Computed values

With r2SCAN+rVV10, we obtain for Ca3PdSn3Bi2 (space group P-62m) a theoretical band gap including spin-orbit coupling of 0.00 eV.
Calculations on PbAs2O6 (space group P-31m) with r²SCAN yield an elastic tensor component C11 of 289 GPa, an elastic tensor component C12 of 115 GPa, an elastic tensor component C13 of 67.4 GPa, an elastic tensor component C33 of 158 GPa, an elastic tensor component C44 of 45.9 GPa and an elastic tensor component C15 of 20.8 GPa.
Calculations on Hf2ZrNiPd3As4 (space group Pm) with r²SCAN yield a number of electrons in occupied 5d states per Hf atom of 3.0, a hafnium 5d band centre (filled states only, Fermi level at zero) of -3.22 eV, a number of electrons in occupied 4d states per Zr atom of 3.1, a zirconium 4d band centre (filled states only, Fermi level at zero) of -3.08 eV, a number of electrons in occupied 3d states per Ni atom of 8.9 and a nickel 3d band centre (filled states only, Fermi level at zero) of -2.05 eV.
Calculations on Zr2VPd9 (space group P4/mmm) with r²SCAN yield a closest Pd–Pd contact distance of 2.77 Å, a V–Pd nearest-neighbor distance of 2.77 Å and a Zr–Pd nearest-neighbor distance of 2.80 Å.
Calculations on Ni2Ir (space group Cmcm) with r²SCAN yield a volumetric mass density of 14.4 g cm⁻³.
Calculations on C8H10Br2CdN6O2 (space group P-1) with r2SCAN+rVV10 yield a number of electrons in occupied 2p states per N atom of 4.0, an occupied N 2p band center relative to the valence band maximum of -5.46 eV, a number of electrons in occupied 1s states per H atom of 0.6, an occupied H 1s band center relative to the valence band maximum of -7.04 eV, a number of electrons in occupied 4p states per Br atom of 5.7 and an occupied Br 4p band center relative to the valence band maximum of -0.92 eV.
With r²SCAN, we obtain for LaIrAl3 (space group I4mm) an imaginary dielectric function ε_2 (interband only) at 0.5 eV of 69, an imaginary dielectric function ε_2 (interband only) at 0.75 eV of 65, an imaginary dielectric function ε_2 (interband only) at 1 eV of 40, an imaginary dielectric function ε_2 (interband only) at 1.25 eV of 24, an imaginary dielectric function ε_2 (interband only) at 1.5 eV of 22 and an imaginary dielectric function ε_2 (interband only) at 2 eV of 16.
With r2SCAN+rVV10, we obtain for Ba3AlO (space group Pm-3m) an optical dielectric constant (real part, 633 nm) of 0.95 and an imaginary permittivity ε″ at 633 nm of 9.2.
With r2SCAN shifted to the HSE06 gap, we obtain for Cs3Sr2PaO6 (space group C2/m) an index of refraction at 589 nm for light polarized perpendicular to the ab-plane of 1.88, a refractive index n along [100] at λ = 589 nm of 1.90 and a refractive index at 589 nm for light polarized along b of 1.90.
With r2SCAN+rVV10, we obtain for K2NaInBi2 (space group Ibam) a compression modulus of 19 GPa.
Calculations on AcFe2PaO8 (space group I-4m2) with r2SCAN+U yield a m_e* (DOS) of 9.0 m_0, an electron effective density of states (Nc) at room temperature of 6.8e+20 cm^-3, a gap to the next-higher conduction band in the same spin channel of 0.08 eV, a m_h* of 1.5 m_0, a hole density-of-states effective mass of 2.2 m_0 and a valence band effective density of states N_v at room temperature of 8e+19 cm^-3.
With r²SCAN, we obtain for BaTeO4 (space group I4_1/a) a m_e* (DOS) of 0.54 m_0, an electron effective density of states (Nc) at room temperature of 9.9e+18 cm^-3, a CB1–CB2 separation of 1.42 eV, a m_h* of 11 m_0, a hole density-of-states effective mass of 24 m_0 and a valence band effective density of states N_v at room temperature of 3e+21 cm^-3.
Calculations on C14H18N2O4 (space group P-1) with r2SCAN+rVV10 yield a number of electrons in occupied 2p states per N atom of 3.4 and an occupied N 2p band center relative to the valence band maximum of -6.74 eV.
With r²SCAN, we obtain for La5Si3N (space group I4/mcm) a La–N nearest-neighbor distance of 2.36 Å, a closest Si–Si contact distance of 2.53 Å and a La–Si nearest-neighbor distance of 3.15 Å.
Calculations on C12H16Br2N4NiO4 (space group P2_1/c) with r2SCAN+rVV10 yield a H–O nearest-neighbor distance of 0.98 Å, a N–H nearest-neighbor distance of 1.02 Å, a H–C nearest-neighbor distance of 1.08 Å, a C–O nearest-neighbor distance of 1.25 Å, a N–C nearest-neighbor distance of 1.32 Å and a N–Ni nearest-neighbor distance of 2.01 Å.
Calculations on Mn2BiTe (space group P-6m2) with r²SCAN yield a formation energy per atom of -0.23 eV per atom.